First-principles data

solid Ho(bipy)(hfac)3, molecular crystal, space group P21/c, 8 formula units per primitive cell, an ordered model of a disordered crystal by rev-vdW-DF2 => Ho-O bond length (avg.) 2.328 Å, Ho-N bond length (avg.) 2.490 Å, minimum intermolecular F–H distance 2.30 Å, nearest F–F distance between neighbouring molecules 2.66 Å, minimum intermolecular F–C distance 2.98 Å, minimum intermolecular Ho–C distance 4.32 Å
Hf replacing Si near the interface of HfO₂ on Si(001), 0.4 Angstrom into the amorphous HfO₂ layer from interface 2, the lower Si(001) surface facing HfO₂, site bonded to 2 O + 2 Si by TASK (remark: one site in one model; includes a wider rearrangement of the stack; the same calculation in HSE06 missed its lab check) => Hubbard U of the defect level, U_eff, with q = 0 as the middle charge state 1.29 eV
non-crystalline In-Ga oxide of metal composition In:Ga = 1:5, O atom (bonded to 4 Ga; 3.96 Å from the defect) at interstitial H (charge +1; as a hydroxyl; nearest metals Ga at 2.3 Å, Ga at 2.5 Å, Ga at 2.6 Å, Ga at 2.7 Å and Ga at 2.9 Å) by r2SCAN (remark: not checked against measurements; a learned potential made the glass; without the cell's charged background, about 0.2 eV higher per unit of positive charge; with the core hole its sign may differ) => initial-state O 1s core-level binding energy shift relative to the O average in the defect-free film 0.60 eV, initial-state O 1s core-level shift (CLS) from the same atom's binding energy in the pristine structure 0.20 eV
gaseous TeO2F2, name: difluorodioxotellurium by binary-encounter-Bethe (BEB) theory on G0W0 levels//ωB97X-D3(BJ) (remark: not checked against measurements) => total ionization cross section at an incident electron energy of 200 eV 7.65 Å², total ionization cross section at an incident electron energy of 500 eV 4.90 Å², total ionization cross section at an incident electron energy of 1000 eV 3.07 Å²
hydroxylated α-cristobalite SiO₂(101) (single silanols, 4.9 OH/nm²), band of the O-H stretch of weakly hydrogen-bonded OH bonded to Si (one mode per cell) at the reacting site before the step Al-O-H* + Hf(NMe2)4 → Al-O-Hf(NMe2)3* + HNMe2 (earlier: AlMe3 monomer binds at O-H and loses Me as CH4, then H2O replaces the grafted group's Me with OH, releasing CH4 (twice)), 1.6 nm² surface cell by r2SCAN+rVV10 (remark: such values missed their lab check in r2SCAN+rVV10; rough for a hydrogen-bonded group) => anharmonic frequency (Morse estimate) 3581 cm-1
trigonal divanadium nitride (V₂N) (space group P3̄1m, trigonal), Beᵢ by r2SCAN => q_Bader(Be) 0.38 e, atomic magnetic moment of beryllium 0 μ_B, Ω_rel 7.4 Å^3, d_min(Be-V) 2.09 Å, d_min(Be-N) 2.29 Å
α-quartz germania, Se_O by r2SCAN (remark: this charge state isn't settled) => Bader charge on Se for defect charge state q = +4 1.44 e, Bader charge on Se for defect charge state q = +3 0.95 e, Bader charge on Se for defect charge state q = +2 0.24 e, Bader charge on Se for defect charge state q = +1 -0.13 e, Bader charge on Se for defect charge state q = 0 -0.55 e
amorphous In-Ga-Zn oxide (In:Ga:Zn = 1:4:1), O atom (bonded to 2 In, 1 Ga and 1 Zn; 3.09 Å from the defect) at an O vacancy (charge 0; the missing O was bonded to 1 In, 2 Ga and 1 Zn; nearest metals Ga at 1.5 Å, Zn at 1.8 Å, In at 2.3 Å, Ga at 2.8 Å and Zn at 3.1 Å) by r2SCAN (remark: not checked against measurements; a learned potential made the glass; with the core hole its sign may differ) => initial-state O 1s core-level binding energy shift relative to the O average in the defect-free film -0.13 eV, initial-state O 1s core-level shift (CLS) from the same atom's binding energy in the pristine structure 0.16 eV
HfO₂(1̄11) (monoclinic, clean surface), Si atom (in C4H12NSi; bonded to 2 H and N, and to O of the surface) of the adsorbed product of the step SiH2(NEt2)2 → SiH2(NEt2)* + NEt2*, adsorption density 0.76 nm⁻² by PBEsol ΔSCF on r2SCAN+rVV10 geometries (remark: its lab check passed, but had no case like this; the product may have lower forms) => Si 2p3/2 BE (vs. E_vac of the adsorbate-free surface, one-point calibration to experiment) 106.76 eV
H interstitial close to the Si(111)/Si₃N₄ interface, 3.1 Å from interface 2 in a-Si₃N₄, bonded to 2 Si for q = +1 and to 1 Si for q = -1 by HSE06 (remark: one site in one model; one charge is only metastable; includes a wider rearrangement of the stack; the H stays a proton, with its electrons on the stack's own atoms; not converged with the cell's size; this method missed its lab check) => (+1/0) charge transition level above the Si VBM 1.74 eV, CTL (+1/0) depth below the Si CBM -0.61 eV, (+1/0) charge transition level above the VBM of amorphous Si₃N₄ 3.07 eV, E_C − E_t (+1/0, a-Si₃N₄) 1.38 eV
SiMe3Cl adsorbed on bare tetragonal W2N(001), of the β-Mo2N type, associative (non-dissociative) adsorption at 0.68 nm⁻² by rev-vdW-DF2 (remark: the same calculation in r2SCAN+rVV10 missed its lab check; the surface is metastable, as it has a lower form; at best metastable, as a reacted form is lower in r2SCAN+rVV10) => adsorbate binding energy E_b (more negative = stronger binding) -0.85 eV
reaction Ni(Me-amd)* + H* → Ni* + HMe-amd* on Al-terminated Ni2Al3(10-11), HMe-amd: N,N'-dimethylacetamidine, Me-amd: N,N'-dimethylacetamidinate by rev-vdW-DF2 (remark: this method missed its lab check) => activation barrier with respect to the separately adsorbed reactants 1.59 eV
zinc-blende gallium arsenide, Os_Ga, charge 0, spin 1/2, about C3v symmetry, nucleus: As with 1 Os at 2.38 Å and 3 Ga at 2.46 to 2.49 Å, 2.38 Å from the atom with the most spin, mean of 3 alike by PBEsol on HSE06 geometries (remark: sensitive to the k-mesh) => ⁷⁵As nuclear quadrupole coupling constant -22.6 MHz, integrated spin magnetization in the atom's Voronoi volume 0.027 electrons
GaP (space group F-43m), Si on Ga's site at the Ga core of the 30° Shockley partial, Burgers vector 1/6⟨112⟩, line along ⟨110⟩, glide plane (111), core structure: glide set, with its core atoms paired along the line, one defect per 15.4 Å of line by dielectric-dependent r2SCAN hybrid on r2SCAN geometries (remark: the same calculation in r2SCAN missed its lab check in Si; includes the potential of a charged line, which depends on the cell) => defect–dislocation binding energy for q = +1, positive for attraction 0.71 eV
reaction AlH3(N(CH3)3)* → AlH3* + N(CH3)3* on Al/Cu-terminated θ-CuAl2(101) by r2SCAN+rVV10//rev-vdW-DF2 (remark: the same calculation in rev-vdW-DF2 missed its lab check; a bond is so stretched that an adsorbate may be little more than its pieces; the barrier may be far too high, as the path may not begin at the reactant's lowest pose; it probably has a faster way to split) => activation energy (E_a) relative to the adsorbed reactant state 0.80 eV
hexagonal tantalum nitride (TaN) (space group P6̄2m, hexagonal), ruthenium diffusion via vacancies, on the Ta sublattice, in a pair with one Ta vacancy by r2SCAN (remark: not checked against measurements; activation energies built on it missed their lab check) => activation energy for migration in the [001] direction 3.53 eV, E_m (3D), upper bound 4.72 eV, E_saddle,max (solute hops) − E_min (solute–vacancy pair) 1.57 eV